DFT results

Within r²SCAN+rVV10, the band of the Si-H stretch of SiH bonded to Ge and two Si (one mode per cell) at the reacting site after the step SiH4(g) → SiH3* + H* (at the two atoms of one dimer (bare Si and bare Ge)) on otherwise hydrogen-saturated 2×1 silicon (001) surface (computational cell 2.4 nm² in area) (remark: the product may have lower forms) is found to have a ν̃_harm of 2154 cm-1, an anharmonic frequency (Morse estimate) of 2073 cm-1 and a harmonic wavenumber ν̃ of the deuterated analogue (D instead of H) of 1549 cm-1. N on O's site next to interstitial H in alpha-quartz SiO2 [P3221] (charge +1, C1 symmetry, local vibrational mode: the only one, mainly a stretch of N-H) was studied in PBEsol at r²SCAN's lattice, where its ν_harm equals 3212 cm-1. The complex formed by interstitial H and a C-for-Si substitution in β-trisilicon tetranitride [P63/m] (charge +1, C1 symmetry, local vibrational mode: the 3rd highest of 5, shared by the defect's C and H) was studied in PBEsol at r²SCAN's lattice, where its ν_harm equals 1206 cm-1. Within RPBE at r²SCAN's lattice, the complex formed by interstitial N and interstitial H in monoclinic hafnium(IV) oxide [P21/c] (charge +2, C1 symmetry, local vibrational mode: the 2nd highest of 4, a bend or wag of H across its bond to N) (remark: the structure may be metastable in r2SCAN) is found to have a ν_harm of 1353 cm-1.